How well do first-principles methods describe SrPdF4 (I4/mcm)?

### Density
| source | value | notes |
|---|---|---|
| DFT (PBE) | 4.736 g/cm³ | calculated |
| r2SCAN meta-GGA | 4.95 g/cm³ | calculated |
| DFT (PBEsol) | 5 g/cm³ | calculated |
| HSE06 hybrid DFT | 4.88 g/cm³ | calculated |
| r2SCAN+rVV10 | 5.03 g/cm³ | calculated |
| measured | 5 g/cm³ | KBrF4 type, X-ray |
| measured | 4.97 g/cm³ | KBrF4 type, pycnometry |

### Lattice constant a
| source | value | notes |
|---|---|---|
| r2SCAN meta-GGA | 5.827 Å | calculated |
| DFT (PBE) | 5.922 Å | calculated |
| measured | 5.793 Å | KBrF4 type |

### Lattice constant c
| source | value | notes |
|---|---|---|
| r2SCAN meta-GGA | 10.68 Å | calculated |
| DFT (PBE) | 10.8 Å | calculated |
| measured | 10.747 Å | KBrF4 type |